Calculated properties

Ga–O bond cleavage in Ga(OH)<sub>2</sub>(H<sub>2</sub>O)-OGa(OH)<sub>2</sub>(H<sub>2</sub>O) (Ga<sub>2</sub>O<sub>3</sub> cluster model) by acetic acid in aqueous solution, explicit solvation by 3 further H2O, 1 mol dm⁻³ etchant, mechanism in which the metal first coordinates the new ligand | ωB97M-V/C-PCM//B3LYP-D4 (remark: this method missed its lab check; the metal has fewer neighbors than in many solids, so may react far more easily than its film; the metal may hold too few waters; ωB97M-V's barriers on metals are below measured ones; forms with a further bridge, which can be much lower, were left out) | Gibbs energy barrier at 25 °C (largest rise from the reactants or any minimum reached first): 58.0 kJ/mol | log10 of the Eyring rate per bond in s⁻¹ (25 °C, 1 mol/L of etchant): 2.6